Computed values

When Li<sub>2</sub>Pb<sub>2</sub>S<sub>3</sub> (C2/m) is calculated with PET-MAD-S 1.6 (machine-learned potential), the shear modulus (Hill average) is 18.62 GPa, the Young's modulus (Hill average) is 45.64 GPa, the highest zone-centre vibration of the computed cell is 392.9 cm⁻¹, the Poisson's ratio (Hill average) is 0.225, the longitudinal speed of sound in a polycrystal is 3.135 km/s and the transverse speed of sound in a polycrystal is 1.867 km/s.

We ran HSE06 on a (110) surface slab of iron tetraphosphide (about 9 Å thick, with Sb for the outermost P) and found that its electron affinity is 3.64 eV.

We ran PBEsol on the (11-20) surface of CoNiCu<sub>4</sub> (P3m1) (3.7 Å film) and found that its work function is 4.53 eV.

We ran PBEsol on Ir<sub>2</sub>HgO<sub>6</sub> (P-31m) and found that its density of states within about 0.4 eV of the Fermi level is 0.709 states/eV per atom, its largest spin moment on one atom is 0.001 μB and its spin polarisation near the Fermi level is 0.02 %.

When a neutral Si vacancy (site 4 of 4) in SnSi<sub>7</sub>Ge<sub>8</sub> (P-42m) (32-atom cell) is calculated with HSE06, the calculated gap between filled and empty levels is 0.000 eV.

When Te on the Br site in Li<sub>2</sub>TlSbBr<sub>6</sub> (R-3) (1 in 18) is calculated with DD-PBE0, the calculated widest gap near the Fermi level is 1.893 eV, the calculated gap between filled and empty levels is 1.623 eV, the net spin moment of the cell is 1 μB and the largest spin moment on one atom is 0.541 μB.

When a (11-20) surface slab of Mn<sub>2</sub>FeCo (about 7 Å thick, with Ni for the outermost Mn) is calculated with HSEsol, the density of states within about 0.2 eV of the Fermi level is 0.277 states/eV per atom, the spin polarisation near the Fermi level is -4.63 % and the largest spin moment on one atom is 3.998 μB.

We ran HSE12s on Zr<sub>8</sub>N<sub>2</sub>O (C2/m) and found that its density of states within about 0.4 eV of the Fermi level is 0.454 states/eV per atom.